DFT results

With r²SCAN, we obtain for TiNbAs (Pnma, no. 62) a net magnetic moment of 0.00 μB per atom.

Calculations on Mg8CrIr7F48 (R-3, no. 148) with HSE (remark: the magnetic order is undecided) yield a net magnetic moment of 0.08 μB per atom.

With r²SCAN+U+rVV10, we obtain for LuCu6O8 (Fm-3m, no. 225) (remark: the magnetic order is undecided) a net magnetic moment of 0.07 μB per atom.

Calculations on InGa2AlO6 (Pna21, no. 33) with HSE yield a net magnetic moment of 0.00 μB per atom.

Calculations on Cu2CdSiTe3Se (Cm, no. 8) with r²SCAN+rVV10 yield a net magnetic moment of 0.00 μB per atom.

Calculations on KNa2BN2 (I4/mmm, no. 139) with r²SCAN+rVV10 yield a net magnetic moment of 0.00 μB per atom.

Calculations on MgIn3Ru4O16 (P2, no. 3) with r²SCAN yield a net magnetic moment of 0.00 μB per atom.

With r²SCAN+rVV10, we obtain for beta-brass (CuZn) a net magnetic moment of 0.00 μB per atom.

Calculations on Mn2As3O6Cl (P2/c) with r²SCAN+U+rVV10 yield a net magnetic moment of 0.00 μB per atom.

Calculations on Ba15SrMn8I48 (P1, no. 1) with r²SCAN+U+rVV10 (remark: the magnetic order is undecided) yield a net magnetic moment of 0.14 μB per atom.

With r²SCAN, we obtain for Y4O4S3 (Amm2) a net magnetic moment of 0.00 μB per atom.

With r²SCAN, we obtain for Zr3SnO7 (P21, no. 4) a net magnetic moment of 0.00 μB per atom.

Calculations on BiSbO4 (Pnna) with HSE yield a net magnetic moment of 0.00 μB per atom.

With r²SCAN+rVV10, we obtain for Cu2AlBSe4 (I-4) a net magnetic moment of 0.00 μB per atom.

Calculations on Zn4MnTe4S (I-4) with r²SCAN+rVV10 yield a net magnetic moment of 0.00 μB per atom.

Calculations on ZrTaN (P4/nmm, no. 129) with r²SCAN yield a net magnetic moment of 0.00 μB per atom.

Calculations on Ag32Zr7SiSe32 (I-42m, no. 121) with HSEsol yield a net magnetic moment of 0.00 μB per atom.

With r²SCAN, we obtain for YAlSiO5 (Pbam, no. 55) a net magnetic moment of 0.00 μB per atom.

With r²SCAN, we obtain for ThAu2 (P6/mmm) a net magnetic moment of 0.00 μB per atom.

With r²SCAN, we obtain for wolframite-type iron(II) tungstate a net magnetic moment of 0.00 μB per atom.

With optB86b-vdW, we obtain for Na2Pb3S4 (C2/m, no. 12) a net magnetic moment of 0.00 μB per atom.

With r²SCAN, we obtain for rock-salt InAs (Fm-3m) a net magnetic moment of 0.00 μB per atom.

Calculations on NaCo2Al9 (P6/mmm) with r²SCAN yield a net magnetic moment of 0.00 μB per atom.

Calculations on BiSe2 (C2/m) with optB86b-vdW yield a net magnetic moment of 0.00 μB per atom.

With r²SCAN, we obtain for LaSi2P6 (Cmc21, no. 36) a net magnetic moment of 0.00 μB per atom.

With r²SCAN, we obtain for HoMn6Sn4Ge2 (P6/mmm) (remark: 4f moments left out) a net magnetic moment of 0.00 μB per atom.

With r²SCAN, we obtain for LaCu11Al (C2/m, no. 12) a net magnetic moment of 0.00 μB per atom.

Calculations on TiNb3 (P4/mmm) with r²SCAN yield a net magnetic moment of 0.00 μB per atom.

With r²SCAN+D4, we obtain for α-germanium monoselenide a net magnetic moment of 0.00 μB per atom.

With r²SCANh, we obtain for MgInCrO4 (Imma) a net magnetic moment of 0.00 μB per atom.

With r²SCAN, we obtain for Mo5B3 (I4/mcm, no. 140) a net magnetic moment of 0.00 μB per atom.

Calculations on Pd3Cu3Ga2 (P-4m2) with r²SCAN yield a net magnetic moment of 0.00 μB per atom.